Simulation summary

Compound	Space group	System	Method	Remark	Result
reaction ScCp3* → Sc(cyclo[CCHCHCHCH])Cp2* + H* on Al/Sc-terminated Al3Sc(111) precovered with 10.3 Sc per nm²	-	2.03 nm² cell	rev-vdW-DF2	this method missed its lab check on clean surfaces' barriers; an adsorbed state may be short-lived; it may split as it lands; the barrier may be far too high, as the top wasn't joined to the reactant; no saddle, as the path falls straight to the products; further bonds break past the saddle	barrier along the proposed path, relative to the adsorbed reactant 0.38 eV
gaseous SeH(OSiMe3)	-	name: hydrido(trimethylsiloxo)selenium	ωB97X-D3(BJ)	-	r(Se-H) (center to ligand) 1.474 angstrom; distance between Se and O 1.787 angstrom; θ_H-Se-O 97 degrees
Ge adatom on Cu(110)	-	-	PBEsol	the same calculation in r2SCAN+rVV10 missed its lab check on barriers	Ea for hopping along the fast-diffusion direction 0.305 eV; second-lowest directional hopping barrier for surface diffusion 1.404 eV; Ea for exchange with a surface atom 0.382 eV
Ru(EtCp)2 adsorbed on fluorinated bixbyite In2O3(111), with 3.4 bridging F per nm²	-	coverage 0.56 per nm², intact	r2SCAN+rVV10	-	surface distortion energy 0.11 eV; adsorbate preparation energy 0.08 eV; interaction energy of the deformed adsorbate and surface -1.58 eV; nonlocal dispersion contribution to the adsorption energy -0.71 eV
molybdenum	#229	randomly distributed substitutional Zn on Mo sites, 3.0 per 100 lattice sites, atoms at rest, averaged over directions	r2SCAN + Kubo-Greenwood on PBEsol geometries	-	electrical resistivity in the T → 0 limit 18.7 micro-ohm cm; ratio of residual resistivity ρ0 to defect content 6.2 μΩ cm per % of sites
gaseous OsS2	-	name: osmium disulfide	G0W0@ωB97X-D3(BJ)//ωB97X-D3(BJ)	not checked against measurements	BE of occupied level 13 (levels counted from the highest, degeneracies grouped) 12.7 eV; BE of occupied level 14 (levels counted from the highest, degeneracies grouped) 13.1 eV; BE of occupied level 15 (levels counted from the highest, degeneracies grouped) 13.2 eV; BE of occupied level 16 (levels counted from the highest, degeneracies grouped) 13.6 eV; BE of occupied level 17 (levels counted from the highest, degeneracies grouped) 21.3 eV; BE of occupied level 18 (levels counted from the highest, degeneracies grouped) 21.9 eV
initially unpassivated silver (111) surface with oxygen adsorbed to an areal density of 20.8 atoms/nm²	-	removal of one surface atom as Ag(g), 0.86 nm² cell	r2SCAN+rVV10	not checked against measurements; a rebuilt layer, which a real surface needn't reach; an upper bound; the slab may be too thin	removal energy at the easiest site found, with any ligands taken from the surface 3.41 eV
the gas-phase ion-pair formation e⁻ + MgCp(OSiMe3) → MgCp⁺ + OSiMe3⁻ + e⁻	-	-	r2SCAN-D4//ωB97X-D3(BJ)	not checked against measurements	thermochemical reaction threshold ΔE(0 K) 8.62 eV
Bi4/Ir(111)	-	unreacted with the surface	RPBE	the same calculation in r2SCAN+rVV10 missed its lab check	energy difference between heaped or upright and flat-lying structures (former minus latter) 2.63 eV
neodymium-doped ZrO2, monoclinic P21/c polymorph, 6.25% cation-site substitution, 1.56% of O sites vacant as compensation	-	clamped to the polar phase's (111) plane at +2% biaxial strain, in its own lowest orientation, one quasi-random Zr30Nd2O63 cell	r2SCAN+rVV10	-	mass density 6.068 g/cm³; effective polar phonon frequency 327 cm-1
single Cu adatom on bare C54-TiSi2(001)	-	-	r2SCAN+rVV10	this method missed its lab check on metal adatoms; a lower site may have been missed; probably depends on the cell's size; the thin slab distorts; the surface is metastable, as it has a lower form; one such structure, met by chance	Ead from the free atom, after surface incorporation or rearrangement -5.060 eV
Q³ α-cristobalite SiO2(101) surface (4.9 SiOH nm⁻²)	-	band of the bend of OH bonded to Si (one mode per cell) at the reacting site after the step O-HfCl3* + H2O → O-HfCl2(OH)* + HCl (earlier: HfCl4 binds at O-H and loses Cl as HCl), 1.6 nm² cell	rev-vdW-DF2	not checked against measurements; the product may have lower forms	infrared band strength per cell for out-of-plane polarisation 69 km/mol
gaseous GaCl(OH)2	-	name: chlorodihydroxogallium	binary-encounter-Bethe (BEB) theory on G0W0 levels//ωB97X-D3(BJ)	not checked against measurements	ionization rate constant Kiz for Maxwellian electrons at Te = 2 eV 1.2e-16 m³/s; ionization rate constant Kiz for Maxwellian electrons at Te = 3 eV 1.3e-15 m³/s; ionization rate constant Kiz for Maxwellian electrons at Te = 5 eV 1e-14 m³/s; ionization rate constant Kiz for Maxwellian electrons at Te = 10 eV 5.9e-14 m³/s
amorphous oxide of Ga and Zn in the atomic ratio 2:1	-	O atom (bonded to 2 Ga and 1 Zn at 1.83 to 1.97 Å), defect-free, quenched sample 7	HSE06 on r2SCAN geometries	such values missed their lab check; a learned potential made the glass	¹⁷O QCC (C_Q) 5.50 MHz
diamond(111), with one H on each top C atom, after adsorbing 18.3 O per nm²	-	reaction 1/2 O2(g) → O(surface), 0.88 nm² cell	rev-vdW-DF2//r2SCAN+rVV10	r2SCAN+rVV10 missed its lab check on metals	average reaction energy from zero to this coverage -1.47 eV; average reaction energy from 9.1 per nm² to this coverage -1.11 eV
sphalerite (zinc sulfide)	-	vacancy-Cl pair (V_{S}–Cl_{S}), charge +1, atom: S with 4 Zn at 2.26 to 2.36 Å, 3.8 Å from the defect	r2SCAN ΔSCF	such values missed their lab check, which had only other elements	S 2p core-electron binding energy shift (ΔCEBE) relative to the pristine lattice 0.44 eV; initial-state S 2p binding-energy shift with respect to the pristine crystal 0.47 eV; screening contribution to the S 2p binding-energy shift with respect to the pristine crystal -0.03 eV
clean Ge-terminated Si(001)-(2×1)	-	reaction Al (second layer) + Ge (top layer) → Al (top layer) + Ge (second layer) (direct exchange between the top two layers; the two bonded atoms swap places directly, with no adatom or vacancy to help), 2.36 nm² cell	transition-state theory on rev-vdW-DF2//r2SCAN+rVV10	not checked against measurements; the reference surface relaxed to a lower form	log10 k (k in s⁻¹) at 400 °C 6.9; log10 k (k in s⁻¹) at 600 °C 8.5; log10 k (k in s⁻¹) at 800 °C 9.5; log10 k (k in s⁻¹) at 1000 °C 10.1
HCOOH/Si0.5Ge0.5(100) with OH bonded to the dimer Si and H bonded to the dimer Ge, alternating from side to side along the row	-	coverage 0.82 per nm², intact	HSE06-D3//r2SCAN+rVV10	not checked against measurements; one random arrangement of the alloy	adsorbate binding energy Eb (more negative = stronger binding) -0.82 eV
gallium nitride	-	vacancy-S pair (V_{N}–S_{N}), charge +1, spin 1/2, about C1 symmetry, nucleus: Ga with 4 N at 1.94 to 1.95 Å, 3.16 Å from the atom with the most spin	HSE06	the isotropic part lacks core polarization	smallest-magnitude principal value of the ⁶⁹Ga hyperfine tensor 49.4 MHz; middle principal value of A(⁶⁹Ga) by magnitude 49.6 MHz; principal value of A(⁶⁹Ga) with the greatest magnitude 61.6 MHz
the reaction (CH3)2NNH2* → N(CH3)2* + NH2* on Rh(111) precovered with 9.9 F per nm²	-	1.01 nm² cell	rev-vdW-DF2	this method missed its lab check on clean surfaces' barriers; the barrier may be too high, as the path starts above the reactants' lowest state	activation energy (Ea) relative to the adsorbed reactant state 1.32 eV; change in transition-state energy from the clean surface, with both energies relative to the gas -0.46 eV
ruthenium dioxide	#136	B at an interstitial site, most stable site, B next to 4 O, B taken from α-rhombohedral B	RPBE on rescaled r2SCAN geometries	not checked against measurements; run without spin, though r2SCAN would give the crystal moments	E_sol (no ZPE) -1.68 eV
otherwise H-covered 3C-SiC(001)-2×1	-	reaction N2(g) → N2* (addition to dangling bonds; one N atom bonds to each site) at the two atoms of one dimer (bare Si and bare Si), 1.52 nm² cell	r2SCAN+rVV10	not checked against measurements; one of the step's bonds has already formed	adsorption energy before reaction, E(adsorbed) − E(separated) -0.27 eV
Ag/Zn(0001) (single adatom, B step, triangular microfacet)	-	-	PBEsol	the same calculation in r2SCAN+rVV10 missed its lab check on barriers	upper-terrace diffusion barrier (hopping) 0.009 eV; activation energy for adatom hopping along the foot of the step 0.308 eV; activation energy for hopping down over the step edge, starting at the upper edge 0.087 eV; ES barrier for descent by hopping, E_saddle(step) − E_saddle(terrace) -0.071 eV; downhill exchange barrier at the step, from the upper edge 0.004 eV; saddle-point energy for step descent by exchange relative to the terrace-diffusion saddle point -0.154 eV
ferroelectric t-PbTiO3(001) (P4mm) between (001)-oriented aluminum plates with no voltage across them	-	16 cation planes thick, ending in TiO2 below and PbO above, fcc Al strained to fit the film, abrupt single-domain model, polarized toward the top interface	PBEsol on r2SCAN+rVV10 geometries	not checked against measurements; carriers spilled into the film in r2SCAN+rVV10, so barriers and fields reflect a pinned band edge, not the interface	Ez in the film (+z along the out-of-plane polarization) 1.3 MV/cm